Simulation summary

Within r2SCAN+rVV10, Cmcm YBO3(100) covered by Pm-3m NdZn(110) (remark: this method failed a lab check: work of separation) is found to have an interface separation energy of 1.60 J m-2.

Within r2SCAN+rVV10, I4/m Nb5Se4(110) covered by Fm-3m CoSi2(111) is found to have an interface separation energy of 1.43 J m-2, a shortest interatomic distance across the interface of 2.43 Å and a contact potential V_c of 1.46 eV.

Within r2SCAN+rVV10, Fm-3m MgO(100) on P-4m2 AlInAs2(001) [zincblende (100)] is found to have an interface separation energy of 0.650 J m-2, a shortest interatomic distance across the interface of 2.30 Å and an interface dipole potential step ΔV of -1.32 eV.

C2/c Bi2Se3O10(100) covered by P6_3/mmc Nb4AlC3(0001), fit 3 was studied in r2SCAN+rVV10, where its shortest interatomic distance across the interface equals 2.05 Å and its interface dipole potential step ΔV equals -1.35 eV.

Within r2SCAN+rVV10 with HSE06 band edges, YOBr on PtSeS is found to have a conduction-band edge of the top layer above that of the bottom layer of 2.44 eV.

Within r2SCAN+rVV10, Fm-3m Xe(111) covered by P-3m1 TiTe2(0001) is found to have a shortest interatomic distance across the interface of 4.15 Å and an interface dipole potential step ΔV of 0.120 eV.

Within r2SCAN+rVV10 with HSE06 band edges, P4/nmm CaHBr(001) deposited on I-42d AgInSe2(103) is found to have a valence-band edge of the film above that of the substrate of -1.24 eV and a conduction-band edge of the film above that of the substrate of 3.03 eV.

Within r2SCAN+rVV10 with HSE06 band edges, P-4m2 HgCdTe2(100) [zincblende (110)] deposited on P2/c MgWO4(11-1), fit 4 is found to have a valence-band edge of the film above that of the substrate of 3.73 eV and a conduction-band edge of the film above that of the substrate of -0.649 eV.

P6/mmm YB2(10-10) covered by I4/mmm In(101), fit 4 was studied in r2SCAN+rVV10, where its interface separation energy equals 2.28 J m-2, its shortest interatomic distance across the interface equals 2.34 Å and its contact potential V_c equals -0.971 eV.

Within r2SCAN+rVV10 with HSE06 band edges, CuAu(101) deposited on corundum-type Al2O3(01−12) is found to have an electron Schottky barrier of 4.27 eV.

Within r2SCAN+rVV10, P6_3/mmc MoTe2(0001) covered by Fm-3m RbCl(110), fit 2 is found to have an interface separation energy of 0.209 J m-2, a shortest interatomic distance across the interface of 3.63 Å and an interface dipole potential step ΔV of -0.280 eV.

the GaLa3O6(110) surface (#36) was studied in DFT (r2SCAN), where its specific surface energy equals 0.9 J m-2.